According to scalar-relativistic r2SCAN, an isolated system of one neutral calcium atom and one neutral yttrium atom (lowest electronic state found, positive if the Y end is positive) has a dipole moment (1.2 Å apart) of 0.17 D, a dipole moment (1.3 Å apart) of 0.06 D, a dipole moment (1.4 Å apart) of -0.22 D, a dipole moment (1.5 Å apart) of -0.53 D, a dipole moment (1.6 Å apart) of -0.77 D and a dipole moment (1.8 Å apart) of -0.92 D. At the optB88-vdW//rev-vdW-DF2 level, the reaction MoO2Cl2* + Al* → MoO2Cl* + AlCl* on Mo(111) (remark: this method puts whole depositions too far uphill) shows a reaction energy (each species adsorbed separately) of -0.33 eV.